[PET-MAD-S 1.6 (machine-learned potential)] HfVRe (Imma), +2% uniaxial strain along [100]: V/N = 16.6 Å³ per atom